First-principles data

Compound; Space group; System; Theory; Remark; Result
amorphous SiO2 containing one OH for every six silicon atoms (simulated as Si36O75H6); -; reaction Si-OH + H2O → Si-OH + H2O of one molecule with one Si-OH bond, at one 1.62 Å bond selected for a low transition-state energy, attacked Si coordinated by 4 O, leaving O by 1 H and 1 Si, Si–O–H angle 114°; PBE0-D3(BJ) on r²SCAN+rVV10 geometries; "the same calculation in r2SCAN+rVV10 missed its lab check on reaction energies; the glass is a bond-switching model; an exchange, so it measures only a rearrangement of the glass"; energy change on reaction (starting from the free gas and the empty glass, by-product lost to the gas phase, negative if energetically favoured) -0.07 eV
a-SiO2 (4.1 OH/nm²); -; "reaction [C2H3O2]* + Ru(EtCp)2 → EtCp* + [C2H3O2]Ru(EtCp) (Ru(EtCp)2 = bis(ethylcyclopentadienyl)ruthenium) at a full inhibitor layer of acetic acid (bound by AcOH + OH* → C2H3O2* + H2O; 3.4 per nm²), less one molecule per cell,, 10 Pa gas pressure, 1.45 nm² cell"; transition-state theory on rev-vdW-DF2//r²SCAN+rVV10; "not checked against measurements; from a constrained structure, not a true saddle; one patch of a glass that a learned potential made; the slab has a lower form; with estimated vibrations"; lg(k/s⁻¹) for the reaction starting from the adsorbed state, 250 °C -17.5
isolated slab with 5 metal-atom layers built from bulk antipolar Pbca HfO2 in the (210) orientation; -; Miller indices referred to a 10.0 × 5.2 × 5.0 Å cell, clean surface; r²SCAN on r²SCAN+rVV10 geometries; not checked against measurements; "surface energy γ (mean of both faces) 1.92 J/m²; energy with respect to the bulk monoclinic (P21/c) phase 914.8 meV per cation; total energy of the corresponding bulk phase relative to the bulk m-phase (P21/c) 44.1 meV per cation; absolute difference in E_vac between the top and bottom surfaces 0.09 eV"
bare TiN(100) surface; -; reaction SiMe3Cl → SiC3H9* + Cl* (SiMe3Cl = chlorotrimethylsilane), 1.16 nm² supercell; r²SCAN+rVV10; its electronic state is in doubt; "d_TS(Si–N) of the bond formed in the reaction 2.41 Å; Si–Cl separation at the saddle point for the bond that breaks 2.32 Å; lower bound on ν_imag of the transition state 197 cm⁻¹"
bixbyite In2O3; Ia-3; Be on In's site, C2-symmetric In site, charge -1, Be relaxed off the site, no free-carrier scattering, 1e20 defects/cm³; r²SCAN + T-matrix and Boltzmann transport; "this method missed its lab check on dopants that give free carriers; the defect's scattering is probably a little low"; lattice thermal conductivity κ_L at 300 K including only the force-constant perturbation of the defect 10.8 W/(m K)
gas-phase reaction BH2(CF3) → BH2 + CF3; -; -; r²SCAN-D4//PBE0-D3(BJ); not checked against measurements; bond dissociation enthalpy, ΔH_298 399.7 kJ mol⁻¹
aqueous cleavage of the Si-N bond of SiF3-NHSiH3 (a cluster model of silicon nitride) by water (helped by NH4⁺); -; 3 extra explicit H2O, [etchant] = 1 M, associative pathway; ωB97M-V/SMD//B3LYP-D4; this method missed its lab check; "Gibbs energy change ΔG for forming the prereaction complex from the separated reactants at 25 °C 27.3 kJ mol⁻¹; Gibbs free energy of the first transition state (Si-O bond formation) relative to the separated reactants at 25 °C 31.5 kJ mol⁻¹; free-energy difference at 25 °C (first intermediate, an adduct, minus separated reactants) 17.7 kJ mol⁻¹; free energy of intermediate 2 (an adduct) with respect to the isolated reactants at 25 °C 27.6 kJ mol⁻¹; Gibbs free energy change for forming the third intermediate (adduct) from the isolated reactants at 25 °C -11.5 kJ mol⁻¹; relative Gibbs energy of the post-reaction complex (25 °C, separated reactants as zero) -39.9 kJ mol⁻¹"
SiH2F2 on Ni-terminated δ-Ni2Si(100), axes b < a < c; -; -; optB88-vdW//rev-vdW-DF2; the same calculation in rev-vdW-DF2 missed its lab check; "surface binding energy of the adsorbate, E_b (negative if bound) -1.63 eV; energy of formation from HF(g), SiH4(g) and H2(g) -4.21 eV"
reaction Ta(N(CH3)2)(NH)* → Ta(N(CH3)2)* + NH* on N-terminated ε-TaN(10-11); -; -; optB88-vdW//rev-vdW-DF2; this method puts whole depositions too far uphill; ΔE_rxn (species adsorbed separately) 0.32 eV
gas-phase reaction InMe2(OtBu) → InMe2(OH) + Me2C=CH2; -; -; PBE0-D3(BJ); -; "absolute wavenumber of the transition state's imaginary normal mode 1469 cm⁻¹; d_TS(C-H), breaking bond 1.541 Å; d_TS(O-C), breaking bond 1.712 Å; forming O-H bond length in the transition state 1.132 Å"
amorphous In-Ga-Zn oxide (In:Ga:Zn = 2:3:1); -; "O atom (of a hydroxyl; neighbours Ga at 1.91 Å (which has 4 O), Ga at 1.98 Å (5 O), In at 2.50 Å (6 O); H at 0.983 Å; 0.98 Å from the defect) at interstitial H (charge +1; as a hydroxyl; nearest metals Ga at 2.4 Å, Ga at 2.5 Å, Ga at 2.8 Å, Ga at 2.8 Å and In at 3.2 Å)"; r²SCAN; "such values missed their lab check; a learned potential made the glass; the sign means little, as η is near 1"; "¹⁷O quadrupolar coupling constant C_Q -5.07 MHz; quadrupolar asymmetry parameter η_Q 0.94"
the first transition state in the aqueous cleavage of the Si-O bond of Si(OPO(OH)2)(OSiH3)2-OSiH3 (a cluster model of SiO2) by water (helped by H3PO4); -; "3 further explicit waters, etchant at 1 mol/L, associative path; at this point: Si-O forms"; B3LYP-D4/C-PCM; -; "Si–O_LG distance (LG: leaving group) 1.619 Å; imaginary frequency magnitude 80 cm⁻¹; length of the forming Si–O bond 2.205 Å; angle between the forming bond and the leaving-group bond 82 deg"